{"formula": "RuMnScSi2", "sg": "I-4m2, tetragonal", "case": "(100) facet, 3.9 Å film", "xc": "HSE06", "work function Φ [eV]": 4.07}
{"formula": "TaMo2B2", "sg": "P4/mbm", "case": "(100) surface, 6.1 Å film", "xc": "PBEsol+DMFT", "largest screened d-shell local moment in the paramagnetic phase [μ_B]": 0.145, "instantaneous d-shell moment (maximum over sites) [μ_B]": 1.763, "mass enhancement factor": 1.068}